crystal & case & method & remark & change in adsorption energy relative to the clean surface (positive = weaker binding) [eV] \\
\hline
RuCl2(CO)3 adsorbed on Ru(0001) precovered with 7.9 NH per nm² & 1.02 nm² cell & rev-vdW-DF2 & this method missed its lab check on clean surfaces; the layer rearranges into a higher form than its reference, and a lower one may exist; an adsorbed state may be short-lived; it may split as it lands & 1.41 \\